Formula & Case & Theory & Remark & log10 prefactor (s⁻¹, incl. ZPE term, 900 °C) \\
\hline
amorphous SiOₓ with x = 1.75 (modelled as Si40O70) & reaction Si-O + HCl → Si-Cl + H-O of one molecule with one Si-O bond, at one 1.65 Å bond picked for a low transition state, with the attacked Si bonded to 3 O and 1 Si, and the leaving O to 2 Si at an angle of 135° to the bond & transition-state theory on r²SCAN+rVV10 & not checked against measurements; the glass is a bond-switching model; rough, as the saddle's unstable mode wasn't resolved; no tunnelling or back reaction & 11.9 \\